Simulation summary

ZrNiH$_2$ [Cmmm]; DFT-PBEsol; ρ$_{calc}$: 7.305 g cm⁻³; average nearest-neighbour interatomic distance: 1.946 angstrom; unit-cell parameter a: 6.305 angstrom; cell parameter along the c axis: 2.916 angstrom; Ni-site bond length averaged over the 5 nearest neighbours: 1.911 angstrom
BaSrTiZrO6 [F-43m], -1.6% biaxial strain in the (001) plane; DFT-PBEsol; ρ$_{calc}$: 5.904 g cm⁻³; average nearest-neighbour interatomic distance: 2.130 angstrom; shortest center-to-vertex distance in the Sr coordination polyhedron: 2.815 angstrom; distance from strontium to the furthest atom in its first coordination sphere: 2.852 angstrom; ε$_{zz}$ (z normal to the (001) plane): 0.967 %